When the Si-N pair (Si$_\text{Ga}$–N$_\text{As}$) in ZB AsGa (charge 0, spin 1/2, about Cs symmetry, nucleus: As with 1 Si at 2.45 Å and 3 Ga at 2.48 to 2.51 Å, 2.45 Å from the atom with the most spin, mean of 2 alike) is calculated with PBEsol on HSE06 geometries (remark: this charge is never the stable one; probably depends on the cell's size; rough, as it's sensitive to the k-mesh; the isotropic part lacks core polarization; in a test radical the isotropic part was over 25% off the all-electron value), the isotropic ⁷⁵As hyperfine coupling a is 114 MHz and the axial ⁷⁵As hyperfine coupling b (A∥ = a + 2b) is 4.34 MHz.